Simulation summary

Task: estimate the DFT (PBE) result for hexagonal NiCo2SiGe(11-20) surface [P-6m2] (5.7 Å film).
Answer: N(E) within ~0.2 eV of E_F 1.217 states/eV per atom

Task: estimate the PW91 result for a sulfur-for-phosphorus substitution (S_P) in zincblende aluminum phosphide (1 in 16).
Answer: ΔE_sub 0.4 eV

Task: estimate the PBE0@PBE result for tetragonal B2AlN3(100) surface [I-4m2] (6.8 Å film).
Answer: computed E_gap 3.6 eV

Q: What does DFT (PBE) give for monoclinic ordered HfTa0.5Nb0.5Re [C2/m]?
A: The V/N is 19 Å³/atom.